Calculated properties

We ran r2SCAN on the 4H polytype of SiC (P6₃mc) with lead substituted for 6.25% of its carbon atoms (3.0×10²¹ dopants per cm³) (neutral dopant in a periodic supercell, hexagonal site with 4 Si neighbors, undoped r2SCAN lattice parameters, 3m site symmetry, without SOC) (remark: not checked against measurements; the structure may be peculiar to so small a cell; another form is close in energy, and other methods may prefer it; a negative gap means that bands overlap; the doped cell is a semimetal) and found that its calculated gap between the doped cell's filled and empty bands (at the sampled k-points) is -0.603 eV.
We ran TASK on r2SCAN geometries on anatase TiO2 (I41/amd) with Si on 3.12% of the Ti sites (9.1×10²⁰ cm⁻³) (periodic array of neutral dopants, at the undoped r2SCAN lattice, no spin-orbit coupling) (remark: not checked against measurements; other states lie between the host-like edges) and found that its calculated gap between the doped cell's filled and empty bands (at the sampled k-points) is 2.891 eV.
We ran r2SCAN on MgZnO2, Pmc2₁ phase, with 12.5% of Mg replaced by Mo (2.6 × 10^21 cm^-3) (ordered alloy, periodic array of neutral dopants, at the undoped r2SCAN lattice, site symmetry 1, no spin-orbit coupling) (remark: not checked against measurements; the host is distorted throughout the cell; another form is close in energy, and other methods may prefer it) and found that its calculated gap between the doped cell's filled and empty bands (at the sampled k-points) is 1.074 eV.